DFT results

short-circuited Pd/PbZr0.5Ti0.5O3/Pd heterostructure (tetragonal P4mm film, all layers (001)-oriented), 16 cation planes thick, ending in (Zr,Ti)O2 below and PbO above, ordered alloy, fcc Pd strained to fit the film, single domain, polarized toward the top interface by RPBE on r2SCAN+rVV10 geometries (remark: not checked against measurements; sensitive to the k-mesh; sensitive to spin) -> E⊥ in the film (normal to the film plane, negative if opposing P) 0.7 MV/cm
short-circuited Cu/PbZr0.5Ti0.5O3/Cu heterostructure (tetragonal P4mm film, all layers (001)-oriented), 16 cation planes thick, ending in (Zr,Ti)O2 below and PbO above, ordered alloy, fcc Cu strained to fit the film, single domain, polarized toward the top interface by LDA on r2SCAN+rVV10 geometries (remark: not checked against measurements) -> E⊥ in the film (normal to the film plane, negative if opposing P) -1.4 MV/cm
shorted capacitor of tetragonal (P42/nmc) HfO2 (100) between RuAl(110) electrodes, 8 cation planes thick, clamped to the polar phase's lattice, pseudocubic indices, fourfold axis in the plane along the polar phase's long axis, CsCl-type RuAl strained to fit the film, abrupt single-domain model by LDA on r2SCAN+rVV10 geometries (remark: not checked against measurements; the film's middle turned polar) -> magnitude of the out-of-plane electric field in the film 0.9 MV/cm
shorted MIM capacitor with a wurtzite AlN(0001) dielectric and Pt(111) electrodes, 8 cation planes thick, fcc Pt strained to fit the film, abrupt single-domain model, with 2/3 N added for each outermost cation at its top interface, polarized toward the top interface by r2SCAN+rVV10 (remark: not checked against measurements; an electrode reconstructed) -> E⊥ in the film (normal to the film plane, negative if opposing P) -1.3 MV/cm
(001)-oriented polar orthorhombic Hf0.5Zr0.5O2 (space group Pca2_1) between short-circuited nitrogen-terminated WN(0001) electrodes, 8 cation planes thick, ordered alloy, NiAs-type WN strained to fit the film, abrupt single-domain model, polarization counted from cubic fluorite by PBEsol in Quantum ESPRESSO on r2SCAN+rVV10 geometries (remark: not checked against measurements; the electrode is strained by up to 7.2%; the relaxation didn't fully converge; an electrode reconstructed) -> E⊥ in the film (normal to the film plane, negative if opposing P) 10.6 MV/cm
a shorted capacitor of polar (Pca21) Hf0.5Zr0.5O2 (001) between Mo(110) electrodes, 8 cation planes thick, ordered alloy, bcc Mo strained to fit the film, abrupt single-domain model, polarization counted from cubic fluorite, with 1/2 N added for each outermost cation at its top interface, polarized away from the top interface by TASK on r2SCAN+rVV10 geometries (remark: not checked against measurements) -> E⊥ in the film (normal to the film plane, negative if opposing P) 0.8 MV/cm
shorted MIM structure with VN(001) plates and a (001)-oriented P4mm PbZr0.5Ti0.5O3 insulator, 17 cation planes thick, ending in (Zr,Ti)O2, ordered alloy, rock-salt VN strained to fit the film, abrupt single-domain model by PBEsol on r2SCAN+rVV10 geometries (remark: not checked against measurements; sensitive to spin; carriers spilled into the film in r2SCAN+rVV10, so barriers and fields reflect a pinned band edge, not the interface) -> E⊥ in the film (normal to the film plane, negative if opposing P) -2.0 MV/cm
a shorted capacitor of monoclinic (P21/c) HfO2 (001) between O-ended RuO2(100) electrodes, 8 cation planes thick, clamped to the polar phase's lattice, twofold axis a along the polar phase's long axis, rutile RuO2 strained to fit the film, single domain by RPBE on r2SCAN+rVV10 geometries (remark: not checked against measurements; an electrode reconstructed; an interface reacted) -> magnitude of the out-of-plane electric field in the film 0.0 MV/cm
shorted MIM capacitor with a wurtzite Al0.67Sc0.33N(0001) dielectric and Mo(110) electrodes, 8 cation planes thick, ordered alloy with zigzag chains of the rarer cation, bcc Mo strained to fit the film, single domain, with Mg in place of all the outermost cations at its top interface, polarized away from the top interface by r2SCAN+rVV10 (remark: not checked against measurements) -> E⊥ in the film (normal to the film plane, negative if opposing P) -2.0 MV/cm
polar Pca2_1 Hf0.5Zr0.5O2(001) slab between two RuAl(110) electrodes held at the same potential, 8 cation planes thick, ordered alloy, CsCl-type RuAl strained to fit the film, abrupt single-domain model, polarization counted from cubic fluorite, with 1/2 O removed and 1/2 N added for each outermost cation at its top interface, polarized away from the top interface by PBEsol on r2SCAN+rVV10 geometries (remark: not checked against measurements) -> E⊥ in the film (normal to the film plane, negative if opposing P) 0.1 MV/cm
a shorted capacitor of wurtzite AlN (0001) between Ag(001) electrodes, 8 cation planes thick, fcc Ag strained to fit the film, abrupt single-domain model by r2SCAN+rVV10 (remark: not checked against measurements; the electrode is strained by up to 7.0%; an electrode reconstructed) -> E⊥ in the film (normal to the film plane, negative if opposing P) -8.7 MV/cm
a shorted capacitor of polar (Pca21) Hf0.5Zr0.5O2 (001) between SrO-ended SrVO3(001) electrodes, 8 cation planes thick, ordered alloy, cubic perovskite SrVO3 strained to fit the film, abrupt single-domain model, polarization counted from cubic fluorite by r2SCAN+rVV10 (remark: not checked against measurements; the electrode is strained by up to 6.8%; sensitive to spin) -> E⊥ in the film (normal to the film plane, negative if opposing P) 4.2 MV/cm
(001)-oriented polar orthorhombic Hf0.5Zr0.5O2 (space group Pca2_1) between short-circuited oxygen-terminated IrO2(100) electrodes, 8 cation planes thick, ordered alloy, rutile IrO2 strained to fit the film, abrupt single-domain model, polarization counted from cubic fluorite, with 1/2 N added for each outermost cation at its top interface, polarized away from the top interface by r2SCAN+rVV10 (remark: not checked against measurements; an electrode reconstructed) -> E⊥ in the film (normal to the film plane, negative if opposing P) -7.7 MV/cm
a shorted capacitor of tetragonal (P4mm) PbTiO3 (001) between Pt(001) electrodes, 17 cation planes thick, ending in PbO, fcc Pt strained to fit the film, abrupt single-domain model, with Ba in place of all the outermost cations at its top interface, polarized toward the top interface by PBEsol on r2SCAN+rVV10 geometries (remark: not checked against measurements; carriers spilled into the film in r2SCAN+rVV10, so barriers and fields reflect a pinned band edge, not the interface) -> E⊥ in the film (normal to the film plane, negative if opposing P) -3.4 MV/cm